First-principles data

When the etch step CH3Cl(g) → CH3 (on 1 O) + Cl (on 2 Hf) (CH3Cl breaking its C-Cl bond) on m-HfO₂(001), clean surface (1.06 nm² slab cell) is calculated with HSE06-D3(BJ)//r2SCAN+rVV10 (remark: not checked against measurements; the surface is metastable, as it has a lower form), the activation barrier (from the adsorbed state) is 1.90 eV, the transition-state energy (relative to the separated reactants) is 1.01 eV and the reverse barrier is 3.16 eV.
When bare Ir(111) (0.76 nm² cell) is calculated with r2SCAN+rVV10, the work function is 5.65 eV.
We ran RPBE//r2SCAN+rVV10 on the removal of one surface atom as AlCl3(g) on AlN(0001), with NH2 on three in four of the top Al atoms and NH3 on the rest, after replacing 9.0 NH2 per nm² by Cl (1.00 nm² cell) (remark: not checked against measurements; an upper bound; the polar slab has an unscreened field) and found that its removal energy (at the easiest site found, with any ligands taken from the surface) is 1.72 eV.
When a C atom (in C4H10Al; bonded to 3 H and C; one of 2 alike) of the adsorbed product of the step N-H* + AlEt3 → N-AlEt2* + C2H6 on β-Si₃N₄(0001) (6.0 NH₂/nm², 6.0 NH/nm²) (surface coverage 0.67 nm⁻²) is calculated with PBEsol ΔSCF on r2SCAN+rVV10 geometries (remark: not checked against measurements; the product may have lower forms), the core-level C 1s binding-energy shift (relative to C bonded to 3 H and C in gaseous AlEt3) is -1.76 eV.
We ran optB88-vdW//rev-vdW-DF2 on the reaction N2H4* → NH2NH* + H* on Mo(110) precovered with 1.7 (Cp) per nm² (1.75 nm² cell) (remark: the same calculation in rev-vdW-DF2 missed its lab check on clean surfaces' barriers; the clean surface's cell may differ in width) and found that its energy of the transition state less that on the clean surface, both relative to the gas is 0.19 eV.
We ran r2SCAN+rVV10 on rescaled rev-vdW-DF2 geometries on Ru replacing one Rh atom at a depth of 0.5 Å in Si-terminated RhSi(011) (MnP structure) (indices refer to a cell with b < a < c) (remark: the same calculation in rev-vdW-DF2 missed its lab check on pure metals) and found that its substitution energy (Ru taken from solid Ru, Rh returned to solid Rh) is 0.89 eV and its segregation energy (from the like site 3.3 Å deep, negative if this site is favored) is 0.29 eV.
We ran rev-vdW-DF2//r2SCAN+rVV10 on the reaction N-H* + ZrCl4 → N-ZrCl3* + HCl (first ligand exchange) on α-cristobalite SiO₂(101) surface with 4.9 NH₂/nm² (A_cell = 1.63 nm²) (remark: not checked against measurements; the surface is metastable, as it has a lower form) and found that its adsorption energy before reaction (negative if bound) is -1.49 eV, its reaction energy (from the separated reactants to the separated products) is -0.14 eV, its reaction energy (from the separated reactants to the adsorbed products, before desorption) is -0.45 eV and its desorption energy of the gaseous product is 0.30 eV.
We ran r2SCAN+rVV10 on the band of the twist of SiH2 bonded to Cl and Si (one mode per cell) at the reacting site before the step SiH2Cl* → SiH* + HCl(g) (at two bonded surface atoms (Si-SiH2Cl and Si-H)) on otherwise H-covered Si(110) (1.3 nm² cell) (remark: not checked against measurements; this method's intensities are noisy on Si and Ge, and weak ones by twofold or more) and found that its infrared intensity (per cell, field normal to the surface) is 0.0 km/mol.
When the decomposition of surface-bound CH₃C to surface-bound CH₂C and hydrogen adatom on Pt(111) is calculated with optB88-vdW//rev-vdW-DF2 (remark: not checked against measurements), the reaction energy (each species adsorbed separately) is 0.46 eV.
When the reaction O-H* + Hf(NMe2)4 → O-Hf(NMe2)3* + HNMe2 (Hf(NMe2)4 = tetrakis(dimethylamido)hafnium) on amorphous Ta₂O₅ surface bearing 4.7 OH groups per nm² (in-plane cell area 1.27 nm²) is calculated with rev-vdW-DF2//r2SCAN+rVV10 (remark: not checked against measurements; one patch of a glass that a learned potential made; the slab has a lower form), the reaction energy (from the separated reactants to the adsorbed products) is -2.35 eV, the reaction energy (from the separated reactants to the separated products) is -1.60 eV and the desorption energy of the gaseous product is 0.75 eV.
When gaseous Sn(OtBu)3 (name: tris(tert-butoxo)tin) is calculated with ωB97M-V without VV10//ωB97X-D3(BJ) (remark: not checked against measurements), the mean static electronic polarizability is 30.5 Å³.
When the nearest metal to an H on metal at an O vacancy holding one H (charge +1) in amorphous oxide with a metal composition of In:Ga:Zn = 4:1:1 is calculated with LAK ΔSCF on r2SCAN geometries (remark: not checked against measurements; a learned potential made the glass; some sites include a lasting rearrangement of the glass), the scatter (1σ) of the core-level In 3d binding-energy shift (over 8 sites where that is In) is 0.20 eV.
When a pair of neutral Lu and Tl atoms in vacuum (lowest electronic state found, relative to the separated-atom limit) is calculated with scalar-relativistic LDA (remark: not checked against measurements; lacks spin-orbit coupling, which matters here), the interaction energy (2 Å apart) is 3.750 eV, the interaction energy (2.2 Å apart) is 0.432 eV, the interaction energy (2.4 Å apart) is -1.146 eV and the interaction energy (2.6 Å apart) is -1.819 eV.
We ran rev-vdW-DF2 on the decomposition of surface-bound CH₂CH to surface-bound CH₂C and hydrogen adatom on Ru(101̄1) (remark: not checked against measurements) and found that its reaction energy (each species adsorbed separately) is -0.63 eV.
We ran r2SCAN on TaNi3 in Pmmn (r2SCAN structure, axes a < c < b) and found that its ballistic conductance per area (across the (111) plane) is 0.544 ×10¹⁵ S/m².
We ran rev-vdW-DF2 on the reaction MoI3* → MoI2* + I* on Mo/Si-terminated tetragonal MoSi2(110) (remark: this method puts whole depositions too far uphill) and found that its reaction energy (each species adsorbed separately) is 0.29 eV.
When Si on Ge's site in rutile GeO2 in P42/mnm (charge 0, atom: Ge with 6 O at 1.89 to 1.90 Å, 2.8 Å from the defect) is calculated with HSE06 ΔSCF on r2SCAN geometries (remark: such values missed their lab check), the core-level Ge 2p binding-energy shift (relative to the perfect crystal) is 0.05 eV.
When the gas-phase dissociative electron attachment e⁻ + YCl2(OEt) → YCl(OEt) + Cl⁻ is calculated with ωB97M-V//ωB97X-D3(BJ) (remark: not checked against measurements), the thermochemical threshold energy at 0 K is 1.78 eV.
We ran r2SCAN on tetragonal (P42/nmc) ZrO2 with Ga on 12.5% of the cation sites and Nb on 12.5% of the cation sites (stress-free, one quasi-random Zr24Ga4Nb4O64 cell) (remark: not checked against measurements; the tetragonal cell is distorted, and is tetragonal only on average) and found that its shortest edge of the pseudocubic cell is 5.043 Å, its middle edge of the pseudocubic cell is 5.050 Å and its longest edge of the pseudocubic cell is 5.309 Å.
We ran PBEsol on r2SCAN+rVV10 geometries on an m-HfO₂ (1̄11) slab in vacuum (P21/c, 6 cation layers) (clean surfaces, 2 Gd substituting for Hf and 1 O vacancy per 44 Å² cell, dopants in the subsurface (second) cation layer) (remark: not checked against measurements) and found that its solution energy (taking up bixbyite Gd2O3 and giving off monoclinic HfO2) is 0.423 eV per Gd and its change on doping in the vacuum-level step (face near the dopants minus far face) is -0.04 eV.
We ran LAK on r2SCAN geometries on an In atom (bonded to 5 O; 2.68 Å from the defect) at interstitial H (charge -1; as H on metal; nearest metals Zn at 1.7 Å, Zn at 1.7 Å, In at 2.7 Å, In at 3.0 Å and Zn at 3.0 Å) in a-InZnO (In:Zn = 1:5) (remark: such values missed their lab check, which had only other elements; a learned potential made the glass; usually not the lowest form at this charge) and found that its quadrupole coupling C_Q of ¹¹⁵In is 292 MHz.
We ran HSE06 (relaxed in HSE06) on an O vacancy holding one H in amorphous InGaZnO4 (cooled at 3 K/ps) (mean over sites) (remark: a learned potential made the glass; not checked against measurements; leaves out levels buried in the valence band, so may be too shallow; some of its traps are shallow in r2SCAN, and may ionise in a larger cell) and found that its filled Kohn-Sham defect level relative to the conduction band minimum (charge -1) is -1.08 eV.
When the 180° DW on (101̄0) in wurtzite-type ZnO ((10-10) inversion domain boundary, IDB* structure, εxx = εyy = -4% with z ∥ c) is calculated with r2SCAN+rVV10 (remark: this method missed its lab check), the expansion across the wall is 8 pm.
We ran r2SCAN+rVV10//rev-vdW-DF2 on Al(Me-amd)I2 on Al₃Sc(111), mixed Al/Sc termination (Me-amd: N,N'-dimethylacetamidinate) (remark: the same calculation in rev-vdW-DF2 missed its lab check on binding energies; an adsorbate has partly split; some starts fell apart, so it may be short-lived) and found that its harmonic free energy of adsorption at 10 Pa (200 °C) is -0.52 eV, its harmonic free energy of adsorption at 10 Pa (300 °C) is -0.21 eV and its harmonic free energy of adsorption at 10 Pa (400 °C) is 0.10 eV.